First-principles data

RbCuMnS₂ in I-4m2, no. 119; r2SCAN; highest magnetic moment on any atom: 3.97 μ_B; net magnetization: 0.00 T; E(lowest non-FM order) − E(FM): -156 meV per magnetic atom
VIBr in Imma, no. 74; r2SCAN+U; highest magnetic moment on any atom: 2.62 μ_B; net magnetization: 0.00 T; E(lowest non-FM order) − E(FM): -2 meV per magnetic atom
Li₃Ce₂Hg₉ in P-4m2, no. 115; PBE; highest magnetic moment on any atom: 1.01 μ_B; net magnetization: 0.00 T; magnitude of the spin polarization at the Fermi level: 0.0 %; E(lowest non-FM order) − E(FM): -13 meV per magnetic atom
ZnMn₂F₆ in C2/m, no. 12; HSE06; highest magnetic moment on any atom: 4.28 μ_B; net magnetization: 0.51 T; E(lowest non-FM order) − E(FM): -11 meV per magnetic atom
Rb₂CuCl₆ in C2/c, no. 15; r2SCAN; highest magnetic moment on any atom: 0.57 μ_B; net magnetization: 0.00 T; E(lowest non-FM order) − E(FM): -1 meV per magnetic atom
Mn₂Cu₂SbP in P4mm, no. 99; r2SCAN; highest magnetic moment on any atom: 3.79 μ_B; net magnetization: 0.00 T; magnitude of the spin polarization at the Fermi level: 0.0 %; E(lowest non-FM order) − E(FM): -284.5 meV per magnetic atom
Ta₂NiSe in P4/nmm, no. 129; r2SCAN+rVV10 (remark: the magnetic order is undecided); highest magnetic moment on any atom: 0.28 μ_B; net magnetization: 0.11 T; magnitude of the spin polarization at the Fermi level: 33 %; E(lowest non-FM order) − E(FM): -1 meV per magnetic atom
FeSI in I2₁2₁2₁, no. 24; r2SCAN; highest magnetic moment on any atom: 3.33 μ_B; net magnetization: 0.00 T; E(lowest non-FM order) − E(FM): -522 meV per magnetic atom
Cr(OH)Br₂·H₂O in Cm, no. 8; r2SCAN+U+rVV10; highest magnetic moment on any atom: 2.47 μ_B; net magnetization: 0.31 T; E(lowest non-FM order) − E(FM): 1 meV per magnetic atom
LiAlVF₆ in P-31c, no. 163; r2SCAN+U; highest magnetic moment on any atom: 2.32 μ_B; net magnetization: 0.00 T; E(lowest non-FM order) − E(FM): -1 meV per magnetic atom
Na₂RuTaO₆ in P2₁/c, no. 14; r2SCAN; highest magnetic moment on any atom: 1.35 μ_B; net magnetization: 0.00 T; E(lowest non-FM order) − E(FM): -174 meV per magnetic atom
Ca₄Fe₂O₇ in C2/m, no. 12; r2SCAN+U; highest magnetic moment on any atom: 3.67 μ_B; net magnetization: 0.00 T; E(lowest non-FM order) − E(FM): -276.7 meV per magnetic atom